Simulation summary

formula & space group & functional & result \\
\hline
Sc2GeP & R-3m & r2SCAN & electron occupation of the 3d subshell per scandium atom 1.8; Sc 3d-band center vs. E_F (occupied states) -2.23 eV; electron occupation of the 4s subshell per germanium atom 1.5; Ge 4s-band center vs. E_F (occupied states) -8.13 eV; electron occupation of the 4p subshell per germanium atom 3.1; Ge 4p-band center vs. E_F (occupied states) -1.85 eV \\
SrAu2Al & Pnma & r2SCAN & unscreened intraband plasma energy 3.44 eV; minimum unscreened ħω_p over polarizations 2.44 eV; lowest plasmon energy 10.66 eV; −Re(ε)/Im(ε) at a wavelength of 633 nm 0.40; solar absorptance α_s (opaque) 38 %; T_lum (film thickness 10 nm) 31 % \\
SrCo2(HAsO4)(AsO4)(OH)·H2O & P21/c & HSE06 & computed E_g^dir 4.24 eV \\
Ba2Mg6ZnIn & R-3m & r2SCAN & Re ε_r at 633 nm wavelength -8.7; imaginary part of the dielectric function at 633 nm 23 \\
ScMgIr2 & P4/mmm & r2SCAN & worst-axis resistivity scaling figure of merit ρ_0 × λ 10.2 ×10⁻¹⁶ Ω m² \\
MgZnGa6 & P4/mmm & r2SCAN & interband contribution to ε_2 at 0.5 eV 88; interband contribution to ε_2 at 0.75 eV 99; interband contribution to ε_2 at 1 eV 61; interband contribution to ε_2 at 1.25 eV 48; interband contribution to ε_2 at 1.5 eV 56; interband contribution to ε_2 at 2 eV 38 \\
YSc15Zr4 & P4/mmm & r2SCAN & atomic volume 24.9 Å³/atom \\
TiCuIn & P63/mmc & r2SCAN & net spin moment 0.00 Bohr magnetons per atom \\
SnO(SeO3) & Ima2 & r2SCAN shifted to the HSE06 gap & refractive index n_a at 589 nm 1.92; b-axis refractive index at 589 nm 1.93; RI at 589 nm (along c) 1.85 \\
V3Al & Fm-3m & r2SCAN & conduction-band effective mass 0.47 m₀ \\
NiPtSb4 & P2/m & r2SCAN & Re ε_r at 633 nm wavelength 11; imaginary part of the dielectric function at 633 nm 34 \\
Sc3Mn2Si3 & Cmcm & r2SCAN & d ln μ/d ln V of the magnetic moment μ 1.06; bulk modulus (K) 98.7 GPa \\